formula & space group & system & functional & surface energy [J/m²] \\
\hline
Li1 Pd4 & #87 & (1 0 1) facet & r2SCAN & 1.56 \\